Simulation summary

sapphire (Al₂O₃), N–Hf complex (N_O–Hf_Al), ground-state structure at each charge state q
functional: HSE06 hybrid DFT
remark: the supercell may bias an open shell's anisotropy; not checked against measurements
change in formation energy at a hydrostatic volume change of -1.5% (charge -1, Fermi level at the valence band top): 354 meV
change in formation energy at a hydrostatic volume change of +1.5% (charge -1, Fermi level at the valence band top): -345 meV
change in formation energy at -2% biaxial strain in the (001) plane (charge -1, Fermi level at the valence band top): 802 meV
change in formation energy at +2% biaxial strain in the (001) plane (charge -1, Fermi level at the valence band top): -1015 meV
change in formation energy at -1% strain under uniaxial stress along [100] in the most favourable orientation (charge -1, Fermi level at the valence band top): 104 meV
change in formation energy at +1% strain under uniaxial stress along [100] in the most favourable orientation (charge -1, Fermi level at the valence band top): -206 meV

diamond (C), Pt substitutional, ground-state structure at each charge state q
functional: HSE06 hybrid DFT
change in formation energy at a hydrostatic volume change of -1.5% (charge +1, Fermi level at the valence band top): 609 meV
change in formation energy at a hydrostatic volume change of +1.5% (charge +1, Fermi level at the valence band top): -592 meV
change in formation energy at -2% biaxial strain in the (001) plane in the most favourable orientation (charge +1, Fermi level at the valence band top): 1505 meV
change in formation energy at +2% biaxial strain in the (001) plane in the most favourable orientation (charge +1, Fermi level at the valence band top): -1231 meV
change in formation energy at -1% strain under uniaxial stress along [110] in the most favourable orientation (charge +1, Fermi level at the valence band top): 358 meV
change in formation energy at +1% strain under uniaxial stress along [110] in the most favourable orientation (charge +1, Fermi level at the valence band top): -376 meV